{"compound": "ZrAs2O6F2", "space_group": "P-3m1", "system": "+2.4% uniaxial deformation along [0001]", "method": "rev-vdW-DF2", "calculated electronic band gap [eV]": 3.54}
{"compound": "Pb2Cu2ZnO2S2", "space_group": "I4/mmm", "method": "r2SCAN", "volume [Å^3/atom]": 15.9}
{"compound": "InMnGaCl6 (indium manganese gallium chloride)", "space_group": "P312", "system": "collinear AFM, moments changing sign from one (0001) plane to the next", "method": "HSE06", "maximum spin magnetic moment on a single atom [Bohr magnetons]": 4.549}
{"compound": "Zr2Hf2S7Se", "space_group": "Cm", "method": "r2SCAN", "volume [Å^3/atom]": 23.8}